Crystal, Space group, System, Functional, Remark, Result
Cu, Fm-3m, "interstitial He, in the lowest form on its migration path", DFT (r2SCAN), the same calculation in PBEsol missed its lab check, V_rel 10.8 Å^3
InGaZnO4 in the amorphous state, -, "reaction Ga-O + HF → Ga-F + H-O of one molecule with one Ga-O bond, attack at Ga 5-fold coordinated by O, leaving O linked to 2 Ga and 1 Zn at 96° and 149° to the reacting bond, one 1.89 Å bond chosen for low product energy", r2SCAN on r2SCAN+rVV10 geometries, the same calculation in r2SCAN+rVV10 missed its lab check on reaction energies; a learned potential made the glass; other bonds change too; the search is unsure in glasses with a metal; the molecule falls apart with no barrier; the attacked bond doesn't fully break, energy of the product minus that of the free molecule plus the empty glass -1.29 eV
β-Ga2O3 (C2/m) with Ge on 2.5% of the Ga sites (9.5×10²⁰ cm⁻³), -, "periodic array of neutral dopants, site beside 4 O, at the undoped r2SCAN lattice, site symmetry m, no spin-orbit coupling", HSE06 on r2SCAN geometries, "not checked against measurements; another form is close in energy, and other methods may prefer it", Fermi level position above the CBM 1.061 eV
CNC(CH3)NCHO adsorbate on Ir(111), -, -, rev-vdW-DF2, this method missed its lab check, "formation energy relative to CH4(g), NH3(g), H2O(g) and H2(g) 4.58 eV"
clean Ru(0001), -, "reaction Hf(NO3)4 → HfN4O12* (with its ring open) at a full inhibitor layer of (dimethylamino)trimethylsilane (bound by SiMe3(NMe2) → SiC5H14N* + ½ H2; 1.9 per nm²), supercell area of 1.57 nm²", optB88-vdW//r2SCAN+rVV10, "not checked against measurements; from a constrained structure, not a true saddle; other bonds change too; the inhibitors move aside, over an unknown barrier; the top may be a constrained point on the way into the layer", apparent barrier (transition state vs. separated reactants) -1.56 eV
OH-terminated amorphous HfO2 (6.7 OH nm⁻²), -, "surface O atom (bonded to 2 H and Hf; donating an H bond to Cl, donating an H bond to O; 2.8 Å below the adsorbate-free surface's top heavy atom) beside intact adsorbed TiCl4, at a coverage of 0.84/nm²", PBEsol ΔSCF on r2SCAN+rVV10 geometries, "its lab check passed, but had no case like this; one small patch, and a learned potential made the glass; a bond of the surface opens", "O 1s binding energy (referenced to the vacuum level of the adsorbate-free surface, calibrated to one measured line) 537.32 eV; XPS chemical shift of O 1s from the substrate component 2.81 eV"
gaseous GeH2, -, -, ωB97X-D3(BJ), -, dipole moment μ 0.05 D
two-atom system of uncharged Li and Cl in free space, -, "collision: head-on, energy: CM frame, electronic state: lowest found", scalar-relativistic r2SCAN, not checked against measurements, r_min at 1000 eV 0.2298 Å; r_min at 3000 eV 0.120 Å
"BCl3 adsorbed on hydroxylated rutile SnO2(110), with 4.7 terminal OH and 4.7 bridging OH per nm²", -, "coverage 0.78 × 10¹⁴ cm⁻², molecular state", HSE06-D3//r2SCAN+rVV10, not checked against measurements; depends on the slab's thickness, adsorption energy E_ads (negative = exothermic) -1.45 eV
Al(EtCp)(CH3)2 adsorbed on Al/Ni-terminated NiAl(110), -, -, rev-vdW-DF2, this method missed its lab check on binding energies, harmonic Gibbs free energy of adsorption at 10 Pa and 200 °C 0.26 eV; harmonic Gibbs free energy of adsorption at 10 Pa and 300 °C 0.58 eV; harmonic Gibbs free energy of adsorption at 10 Pa and 400 °C 0.89 eV
Pt, Fm-3m, "adsorbed atomic H on the (111) surface, unreconstructed, with the A step (close-packed, with a square microfacet), on the vicinal (557) surface with terraces 13.6 Å wide, one H per 8.3 Å of step, with H in the terrace's middle, in an fcc hollow, bonded to 3 Pt of the terrace", DFT-PBEsol, converged only to about 0.04 eV, work-function shift Δφ with respect to the clean surface -0.02 eV
Al(CH3CH(CH2)CH3)2F adsorbed on the Al-terminated Al3Ti(110) surface, -, -, r2SCAN+rVV10//rev-vdW-DF2, "the same calculation in rev-vdW-DF2 missed its lab check; some starts fell apart, so it may be short-lived", "E_ads (negative if bound) -1.78 eV; formation energy relative to Al(s), CH4(g), HF(g) and H2(g) 2.64 eV"
clean W(110), -, "surface W atom (bonded to 10 W, and to O and Mo of the adsorbate; 0.1 Å above the adsorbate-free surface's top heavy atom) beside the adsorbed product of the step MoO2Cl2 → MoOCl2* + O*, at a coverage of 0.88/nm²", PBEsol ΔSCF on r2SCAN+rVV10 geometries, "its lab check passed, but had no case like this; the product may have lower forms", "W 4f7/2 BE (vs. EF, one-point calibration to experiment) 31.32 eV; XPS chemical shift of W 4f7/2 from the substrate component -0.07 eV"
3C-SiC, -, "N interstitial, 3C polytype, charge +2, spin 1/2, about C2v symmetry, nucleus: C with 4 Si at 1.83 to 1.90 Å, 2.72 Å from the atom with the most spin, mean of 4 alike", DD-PBE0 on HSE06 geometries, -, A_iso(¹³C) 7.52 MHz; b(¹³C) (where A∥ = a + 2b) 2.27 MHz; ∫(ρ↑ − ρ↓) dV over the atom's Voronoi cell 0.018 electrons
(101) surface of α-cristobalite SiO2 with 4.9 Q³ silanols/nm², -, "band of the Hf-O stretch of O bonded to Hf and Si (mixed with the O-Si stretch of SiH3 bonded to O; one mode per cell) at the reacting site after the step Hf-O-H* + SiH3(NiPr2) → Hf-O-SiH3* + HNiPr2 (earlier: HfCl4 binds at O-H and loses Cl as HCl, then H2O replaces the grafted group's Cl with OH, releasing HCl (three times)), simulation cell of 1.6 nm²", r2SCAN+rVV10, "such values missed their lab check in r2SCAN+rVV10; the product may have lower forms; less sure, as it couples to atoms that were held", ν̃_harm 391 cm⁻¹; harmonic vibrational frequency upon H-to-D isotopic substitution 372 cm⁻¹
amorphous In-Ga-Zn-O (In:Ga:Zn = 1:1:2), -, "In atom (bonded to 6 O; 3.56 Å from the defect) at an O vacancy holding one H (charge -1; as H on metal; the missing O was bonded to 3 In and 1 Zn; nearest metals Zn at 1.9 Å, In at 2.2 Å, In at 2.6 Å, In at 3.1 Å and Zn at 3.7 Å)", DFT (r2SCAN), "such values missed their lab check, which had only other elements; a learned potential made the glass; metals trap two of the electrons, and in HSE06 such forms are almost never as stable as charge +1; includes a lasting rearrangement of the glass", ¹¹⁵In NQCC (C_Q) 126 MHz; EFG tensor asymmetry 0.51